At the DD-RSH-CAM level, erbium incorporated on the germanium sublattice in alpha-GeSe (Pnma, no. 62) shows a d_min(Er–Se), q = +1 of 2.84 Å and an Er off-site displacement, q = +1 of 0.58 Å. At the r2SCAN+rVV10 level, erbium incorporated on the magnesium sublattice in MgZnSe2 (P-4m2, no. 115) (an ordered alloy) shows a d_min(Er–Se), q = +1 of 2.69 Å and an Er off-site displacement, q = +1 of 0.02 Å.